At the BEEF-vdW + harmonic transition-state theory on rescaled rev-vdW-DF2 geometries and vibrations level, out-diffusion of hydrogen at the C54-TiSi$_2$(111) surface with Si termination (axes a < b < c, 1.5 H atoms/nm², from its most stable site up to 2.15 Å deep to that on the surface, no tunneling) (remark: not checked against measurements; the clean surface is partly reconstructed; almost no barrier, so only a formal rate) shows a log10 of the rate constant in s⁻¹ (200 °C) of 13.0, a log10 of the rate constant in s⁻¹ (300 °C) of 13.0 and a log10 of the rate constant in s⁻¹ (400 °C) of 13.1.
At the ωB97M-V/SMD//B3LYP-D4 with no outer waters level, aqueous [Ce(OH)3(H2O)3] (distorted octahedral, doublet) shows a HOMO energy of -7.684 eV, a LUMO energy (may be a diffuse state) of 0.398 eV, a continuum solvation energy of -265.4 kJ/mol and a dipole moment of 16.13 D.
At the r2SCAN-D4//ωB97X-D3(BJ) level, gaseous Ir(O2CH)2 (name: bis(formato)iridium) (remark: not checked against measurements) shows a vertical ionization energy of 8.56 eV, an adiabatic ionization energy of 8.48 eV and a vertical electron affinity of 1.34 eV.
At the CCSD(T)//ωB97X-D3(BJ) level, the gas-phase dissociative ionization e⁻ + CF2=CFCH=CH2 → CF2CFCHCH⁺ (rearranged) + H + 2 e⁻ (parent molecule: 1,1,2-trifluoro-1,3-butadiene) shows a thermochemical threshold energy at 0 K of 12.12 eV.
At the LAK on r2SCAN geometries level, an In atom (bonded to 5 O; 3.68 Å from the defect) at an O vacancy (charge +2; the missing O was bonded to 2 In and 1 Zn; nearest metals Zn at 2.1 Å, In at 2.2 Å, In at 2.3 Å, In at 3.3 Å and Zn at 3.5 Å) in non-crystalline In–Ga–Zn oxide with [In]:[Ga]:[Zn] = 2:1:3 (remark: such values missed their lab check, which had only other elements; a learned potential made the glass) shows a quadrupole coupling C_Q of ¹¹⁵In of 98 MHz.
According to r2SCAN, the perfect screw dislocation in ZnSe (space group F-43m) (Burgers vector 1/2⟨110⟩, line along ⟨110⟩, core structure: shuffle set, in the middle of a six-membered ring, dipole array with cores 20 Å apart) (remark: not checked against measurements) has a core energy (core radius b) of 0.308 eV/Å, a line energy (core and elastic parts) of 0.556 eV/Å, a prelogarithmic elastic factor of 0.221 eV/Å and an excess volume per unit length of 0.5 Å³/Å.
At the rev-vdW-DF2 level, atomic O adsorbed on Si-terminated NbSi2(10-12) (remark: this method missed its lab check; the surface itself rearranges) shows a formation energy (against H2O(g) and H2(g)) of -1.45 eV.
According to r2SCAN-D4//ωB97X-D3(BJ), gaseous MnCpF⁻ (septet, anion of: (cyclopentadienyl)fluoromanganese) (remark: a ground state's spin is unsure; the ion may have a lower form) has an electronic energy of the quintet relative to the septet of 0.07 eV.
At the DD-PBE0 on HSE06 geometries level, a N$_\text{i}$ center in 3C-SiC (3C polytype, charge +2, spin 1/2, about C2v symmetry, nucleus: C with 4 Si at 1.84 to 1.90 Å, 3.66 Å from the atom with the most spin, mean of 4 alike) shows an isotropic ¹³C hyperfine coupling a of 6.61 MHz, an axial ¹³C hyperfine coupling b (A∥ = a + 2b) of 2.78 MHz and a net spin on the atom (in its Voronoi cell) of 0.023 electrons.
At the HSE06 level, C on O's site next to N on O's site in α-quartz SiO2 (space group P3221) (charge 0, spin 1/2, about C1 symmetry, nucleus: Si with 4 O at 1.61 Å, 4.4 Å from the atom with the most spin) (remark: the isotropic part lacks core polarization) shows a principal ²⁹Si hyperfine value (smallest in size) of -6.92 MHz, a principal ²⁹Si hyperfine value (middle in size) of -6.96 MHz and a principal ²⁹Si hyperfine value (largest in size) of -8.84 MHz.
At the ωB97M-V//ωB97X-D3(BJ) level, the gas-phase dissociation EtSH → CH3CHSH + H (parent molecule: ethanethiol) (remark: not checked against measurements) shows a bond dissociation energy at 0 K of 3.95 eV.
According to PBE0-D3(BJ)//ωB97X-D3(BJ), the gas-phase dissociation Mg(OEt) → Mg + OEt (remark: not checked against measurements; a structure keeps a stray imaginary mode) has a bond dissociation energy at 0 K of 2.36 eV.
According to ωB97M-V/SMD//B3LYP-D4, the first intermediate in the aqueous cleavage of the Si-H bond of Si(OH)F2-H by HF2⁻ (3 further explicit waters, etchant at 1 mol/L, associative path; at this point: adduct) has a Si-H Wiberg bond order (bond to the leaving group) of 0.82, an intrinsic atomic orbital charge on the central Si of 1.77 e and an intrinsic atomic orbital charge on the leaving H of -0.26 e.
According to LDA, wurtzite-type AlN with lanthanum substituted on 33.3% of the cation sites ((0001) film at +3% biaxial strain, one quasi-random Al32La16N48 cell, single domain) (remark: not checked against measurements) has an elastic constant C11 of 166 GPa, an elastic constant C12 of 93 GPa, an elastic constant C13 of 99 GPa, an elastic constant C33 of 218 GPa and an elastic constant C44 of 50 GPa.
At the PBEsol on r2SCAN geometries level, a Mo$_\text{W}$ center in tetragonal WSi$_2$ (space group I4/mmm) (remark: not checked against measurements; may not be converged with the cell's size) shows a solution energy (against bulk Mo and bulk W) of -0.48 eV.
According to r2SCAN+rVV10, RuO4 adsorbed on a full inhibitor layer of benzotriazole (bound by benzotriazole + NH2* → C6H4N3* + NH3; 3.4 per nm²), less one molecule per cell, on non-crystalline Si$_3$N$_4$ with 4.3 surface NH$_2$ and 4.3 surface NH per square nanometer (1.16 nm² cell) (remark: one patch of a glass that a learned potential made; the slab has a lower form) has a shortest distance from the molecule's O to the surface's H of 2.33 Å, a height of the precursor's Ru above the undisturbed layer's top heavy atom of -2.6 Å and a net Bader charge of the adsorbed molecule of -0.19 e.
According to r2SCAN, an O atom (bonded to 1 In and 2 Ga; 3.33 Å from the defect) at an O vacancy holding one H (charge +1; as H on metal; the missing O was bonded to 1 In and 3 Zn; nearest metals Zn at 1.9 Å, Zn at 2.3 Å, In at 2.6 Å, Zn at 2.9 Å and Ga at 3.2 Å) in amorphous InGaZnO4 (cooled at 270 K/ps) (remark: not checked against measurements; a learned potential made the glass; includes a lasting rearrangement of the glass; without the cell's charged background, about 0.2 eV higher per unit of positive charge; with the core hole its sign may differ) has an initial-state O 1s binding-energy shift (relative to its element's mean in the defect-free film) of -0.55 eV and an initial-state O 1s binding-energy shift (relative to the same atom without the defect) of -0.34 eV.
At the HSE06 on r2SCAN geometries level, an O atom (bonded to 1 Ga and 3 Zn; 2.90 Å from the defect) at an O vacancy (charge +2; the missing O was bonded to 1 In, 1 Ga and 2 Zn; nearest metals Zn at 1.7 Å, In at 2.3 Å, Ga at 2.5 Å, Zn at 3.1 Å and Zn at 3.3 Å) in amorphous In-Ga-Zn oxide (In:Ga:Zn = 1:1:2) (remark: such values missed their lab check; a learned potential made the glass; includes a lasting rearrangement of the glass) shows a quadrupole coupling C_Q of ¹⁷O of 2.82 MHz.
At the optB88-vdW//rev-vdW-DF2 level, the surface reaction cyclo[C(CH$_2$)CHCHCHCH](ads) → cyclo[C(CH$_2$)CCHCHCH](ads) + H(ads) on Al$_3$Sc(111) with mixed Al/Sc termination (remark: the same calculation in rev-vdW-DF2 missed its lab check) shows an activation barrier from the adsorbed reactant of 1.56 eV and an energy of the transition state relative to the gas-phase reactant of -0.88 eV.
At the optB88-vdW//rev-vdW-DF2 level, CNC(CH₂)NC(ads) on CN-precovered Ru(0001) with a CN areal density of 3.9 × 10^14 cm⁻² (1.02 nm² cell) (remark: the same calculation in rev-vdW-DF2 missed its lab check on clean surfaces; the layer rearranges into a higher form than its reference, and a lower one may exist) shows a formation energy (against CH4(g), NH3(g) and H2(g)) of 5.84 eV and a change in adsorption energy from the clean surface (positive if weaker) of 0.47 eV.
At the PBE0-D3(BJ)/SMD//B3LYP-D4 level, the cleavage of the Si–N bond of the silicon nitride cluster model SiF$_3$-NHSiH$_3$ by H$_2$SO$_4$ in aqueous solution (3 further explicit waters, etchant at 1 mol/L, its parts already together, associative path) (remark: this method missed its lab check) shows a Gibbs energy of the reactant complex relative to the separated reactants (25 °C) of 30.2 kJ/mol, a Gibbs energy of the first transition state relative to the separated reactants (Si-O forms, 25 °C) of 43.8 kJ/mol, a Gibbs energy of the first intermediate relative to the separated reactants (adduct, 25 °C) of 34.1 kJ/mol, a Gibbs energy of the second transition state relative to the separated reactants (H transfer, 25 °C) of 33.3 kJ/mol, a Gibbs energy of the second intermediate relative to the separated reactants (adduct, 25 °C) of 0.6 kJ/mol and a Gibbs energy of the product complex relative to the separated reactants (25 °C) of -29.6 kJ/mol.
At the PBEsol ΔSCF on HSE06 geometries level, a Zr atom (bonded to 7 O at 1.96 to 2.41 Å; 0.3 Å into the amorphous SiO2 from the SiO2/ZrO2 interface nearest the channel's lower face) in a stack of Si(001)/SiO$_2$/ZrO$_2$ stack (remark: atoms' shifts narrowly missed their lab check; one small model of the interface; a final state kept from drawing electrons into an empty level; includes this model's interface dipole) shows a core-level Zr 3d binding-energy shift (relative to the mean line inside the amorphous ZrO2) of 0.14 eV, an initial-state part of the Zr 3d shift (relative to the mean line inside the amorphous ZrO2) of -0.06 eV and a final-state (screening) part of the Zr 3d shift (relative to the mean line inside the amorphous ZrO2) of 0.20 eV.
At the HSE06 level, Rh on Ga's site in wurtzite GaN (space group P63mc) (net spin 0 μB at charge +2 and 1 μB at charge +1) (remark: such barriers missed their lab check, and real ones can be far lower) shows a Marcus capture barrier (electron capture at charge +2) of 1.21 eV, a classical capture barrier from the configuration-coordinate curves (hole capture at charge +1) of 0.04 eV and a Marcus capture barrier (hole capture at charge +1) of 0.03 eV.
At the HISS level, interstitial O near the interface of amorphous Al2O3 on amorphous InGaZnO4 (0.8 Å into the amorphous InGaZnO4 from interface 1, bonded to 1 O at charge +2, bonded to 1 Al + 1 Ga + 1 Zn at charge -2) (remark: one site in one model; includes a wider rearrangement of the stack; the defect moves or rebonds away from this site; not converged with the cell's size; the same calculation in HSE06 missed its lab check) shows a transition level above valence band of amorphous InGaZnO4 (+1/-2) of 1.90 eV.